[vdW-DF-cx] tetragonal Ge₅Sn (I4̄m2, #119): electronic density of states near the Fermi level (within about 0.2 eV) = 0.047 states/eV per atom
[MACE-MPA-0 (machine-learned potential)] trigonal lanthanum gadolinium oxide (P3m1, #156): elastic tensor component C11 = 194.2 GPa, elastic tensor component C12 = 127.8 GPa, elastic tensor component C13 = 78.95 GPa, elastic tensor component C33 = 145.5 GPa, elastic tensor component C44 = 52.38 GPa